GGA-PBEsol predicts that the band of the torsion of OH bonded to Hf (one mode per cell) at the reacting site after the step Hf-O-H* + TiCl4 → Hf-O-TiCl3* + HCl (earlier: HfCl4 binds at O-H and loses Cl as HCl, then H2O replaces the grafted group's Cl with OH, releasing HCl (three times)) on α-cristobalite SiO2(101) with 4.9 single silanols per nm² (1.6 nm² cell) (remark: not checked against measurements; the product may have lower forms; less sure, as it couples to atoms that were held) has an infrared intensity I<sub>⊥</sub> (per cell, field perpendicular to the surface plane) of 11 km/mol.